Calculated properties

[vdW-DF2] tetragonal Li2HgSiSe4 (#121): volume = 26.2 Å³ per atom
[r²SCAN] Ga3Al2N4P (R3m), +1.2% uniaxial strain along [0001]: volume = 12.6 Å³ per atom
[HSE12s] monoclinic Ta2WMo6 (#12): volume = 15.9 Å³ per atom
[r²SCAN] SnB2VO6 (R-3), -2.4% uniaxial strain along [0001]: volume = 10.7 Å³ per atom